First-principles data

r2SCAN run on orthorhombic Pr3SbO7 in Cmcm, orthorhombic finished: hole mass (along b) = 1.0 m_e, hole mass (along a) = 2.5 m_e, hole mass (along c) = 5.6 m_e
r2SCAN run on monoclinic Al4SiO8 in C2/m, monoclinic finished: hole mass (along b) = 3.8 m_e, hole mass (at 3° from the normal to the ab plane) = 5.0 m_e, hole mass (at 3° from a) = 15 m_e
r2SCAN+U run on orthorhombic MnTi2NbO8 in Cmmm, orthorhombic finished: hole mass (along b) = 1.5 m_e, hole mass (along c) = 17 m_e, hole mass (along a) = 21 m_e
r2SCAN run on trigonal MgCO3 in P321, trigonal finished: hole mass (in the ab plane) = 2.3 m_e
r2SCAN+rVV10 run on Fr2NaSb in P63/mmc finished: hole mass (in the ab plane) = 2.5 m_e, hole mass (along c) = 7.3 m_e
r2SCAN run on orthorhombic ErAcO3 in Pnma, orthorhombic finished: hole mass (along c) = 2.2 m_e, hole mass (along a) = 3.9 m_e, hole mass (along b) = 4.8 m_e
r2SCAN+rVV10 run on monoclinic C5H5ClCuN3O2 in P21/c, monoclinic finished: hole mass (normal to the bc plane) = 6.7 m_e
r2SCAN run on RbLiTiO3 in Cmcm finished: hole mass (along c) = 0.95 m_e, hole mass (along a) = 5.9 m_e, hole mass (along b) = 6.0 m_e
r2SCAN run on trigonal SrTaAsO6 in P312, trigonal finished: hole mass (in the ab plane) = 12 m_e, hole mass (along c) = 5.2 m_e
r2SCAN run on tetragonal Sn4GeS5 in I4, tetragonal finished: hole mass (in the ab plane) = 0.29 m_e, hole mass (along c) = 0.55 m_e
r2SCAN+U+rVV10 run on KNiFe2Br8 in P1 finished: hole mass (along [1−10]) = 3.3 m_e, hole mass (at 2° from [110]) = 32 m_e
r2SCAN run on trigonal RbLiSiH6 in P312, trigonal finished: hole mass (in the ab plane) = 2.0 m_e, hole mass (along c) = 1.3 m_e
r2SCAN+rVV10 run on monoclinic Sr2AcPaAs4 in P2/m, monoclinic finished: hole mass (at 15° from [101]) = 0.26 m_e, hole mass (along b) = 0.70 m_e, hole mass (at 15° from [10−1]) = 1.0 m_e
r2SCAN run on monoclinic SmBiO4 in C2/c, monoclinic finished: hole mass (at 12° from the normal to the ab plane) = 2.9 m_e, hole mass (along b) = 4.7 m_e, hole mass (at 12° from a) = 4.8 m_e
r2SCAN+rVV10 run on monoclinic CuPO4 in Cc, monoclinic finished: hole mass (at 11° from a) = 1.4 m_e, hole mass (at 11° from the normal to the ab plane) = 8.9 m_e, hole mass (along b) = 9.4 m_e
r2SCAN+rVV10 run on rhombohedral CsKIn2I8 in R-3, rhombohedral finished: hole mass (in the ab plane) = 3.5 m_e, hole mass (along c) = 4.3 m_e
r2SCAN+rVV10 run on orthorhombic CaYAuTe3 in Pnma, orthorhombic finished: hole mass (along b) = 0.20 m_e, hole mass (along c) = 1.4 m_e, hole mass (along a) = 2.6 m_e
r2SCAN+rVV10 run on triclinic C20H12N2O2 in P-1, triclinic finished: hole mass (at 17° from the normal to the ab plane) = 3.4 m_e, hole mass (at 10° from the normal to the bc plane) = 29 m_e, hole mass (at 17° from b) = 35 m_e
r2SCAN+rVV10 run on KLiCuBr4 in P-1 finished: hole mass (at 6° from [01−1]) = 3.8 m_e, hole mass (at 19° from [111]) = 7.3 m_e, hole mass (at 16° from a) = 15 m_e
r2SCAN+rVV10 run on In2UI4Cl2 in C2/m finished: hole mass (at 2° from c) = 4.5 m_e, hole mass (along b) = 7.9 m_e, hole mass (at 2° from the normal to the bc plane) = 38 m_e
r2SCAN run on trigonal Fr2SeF6 in P-3m1, trigonal finished: hole mass (in the ab plane) = 15 m_e
r2SCAN+rVV10 run on C8H6Br2HgN4 in P21/c finished: hole mass (at 6° from a) = 0.80 m_e, hole mass (at 6° from the normal to the ab plane) = 2.2 m_e, hole mass (along b) = 2.8 m_e
r2SCAN+rVV10 run on C16H16BLiO20 in I-4 finished: hole mass (along c) = 32 m_e
r2SCAN+rVV10 run on RbKSiTeS2 in C2/m finished: hole mass (at 10° from the normal to the bc plane) = 1.3 m_e, hole mass (along b) = 1.4 m_e, hole mass (at 10° from c) = 7.7 m_e
r2SCAN+U run on tetragonal CaMnF4 in P4/nbm, tetragonal finished: hole mass (in the ab plane) = 12 m_e, hole mass (along c) = 12 m_e
r2SCAN+U run on Fe(SeO3)F in P21/c finished: hole mass (at 23° from a) = 8.6 m_e, hole mass (at 23° from the normal to the ab plane) = 12 m_e, hole mass (along b) = 14 m_e
r2SCAN+U run on Fe3OF7 in Cc finished: hole mass (along b) = 4.9 m_e, hole mass (at 2° from a) = 7.2 m_e
r2SCAN run on orthorhombic Tl2YNpO8 in Cmmm, orthorhombic finished: hole mass (along a) = 0.45 m_e, hole mass (along c) = 1.7 m_e, hole mass (along b) = 8.5 m_e
r2SCAN+U run on monoclinic Cr(Se2O5)(HSeO3) in P21/c, monoclinic finished: hole mass (normal to the bc plane) = 5.2 m_e
r2SCAN+U+rVV10 run on triclinic KCu2MnCl8 in P-1, triclinic finished: hole mass (at 6° from [101]) = 1.4 m_e, hole mass (at 20° from [1−1−1]) = 10 m_e, hole mass (at 25° from [11−1]) = 29 m_e
r2SCAN+U run on monoclinic NaYbNiWO6 in P21, monoclinic finished: hole mass (at 5° from the normal to the ab plane) = 3.8 m_e, hole mass (along b) = 10 m_e, hole mass (at 5° from a) = 14 m_e
r2SCAN+rVV10 run on Cd2BrCl3 in Pm finished: hole mass (along b) = 0.86 m_e, hole mass (at 12° from [101]) = 4.1 m_e, hole mass (at 9° from [10−1]) = 13 m_e